Q: What does r²SCAN give for Sr2La2Fe8Ge3Si5 [P4mm]?
A: The crystallographic density Dx is 5.86 g/cm^3, the ΔE vs. competing phases is 106 meV per atom, the cohesive energy is 4.56 eV atom⁻¹ and the total DOS at the Fermi energy is 0.40 per eV per atom.

Task: estimate the r2SCAN+rVV10 result for VOSe [P21/m].
Answer: crystallographic density Dx 5.40 g/cm^3, ΔE vs. competing phases 245 meV per atom, cohesive energy 5.04 eV atom⁻¹ and total DOS at the Fermi energy 0.32 per eV per atom

Task: estimate the r²SCAN result for TaRu3B [Pm-3m].
Answer: crystallographic density Dx 12.45 g/cm^3, ΔE vs. competing phases 92 meV per atom, cohesive energy 6.95 eV atom⁻¹ and total DOS at the Fermi energy 0.25 per eV per atom

Task: estimate the r2SCAN+rVV10 result for TiPt5Te2 [I4/mmm].
Answer: crystallographic density Dx 14.01 g/cm^3, cohesive energy 5.72 eV atom⁻¹ and total DOS at the Fermi energy 0.466 per eV per atom

Q: What does r²SCAN give for K4CaTi4Te9 [P3m1]?
A: The crystallographic density Dx is 4.58 g/cm^3, the ΔE vs. competing phases is 58 meV per atom, the cohesive energy is 3.58 eV atom⁻¹ and the total DOS at the Fermi energy is 0.31 per eV per atom.

Task: estimate the r2SCAN+rVV10 result for Co2PdTa4Se12 [C2/m].
Answer: crystallographic density Dx 7.75 g/cm^3, cohesive energy 4.99 eV atom⁻¹ and total DOS at the Fermi energy 0.05 per eV per atom

Task: estimate the r²SCAN result for ScNb2N3 [Fddd] (no spin).
Answer: crystallographic density Dx 6.96 g/cm^3, cohesive energy 6.76 eV atom⁻¹ and total DOS at the Fermi energy 0.339 per eV per atom

Q: What does r²SCAN give for CuF [P3121]?
A: The crystallographic density Dx is 5.19 g/cm^3 and the cohesive energy is 3.45 eV atom⁻¹.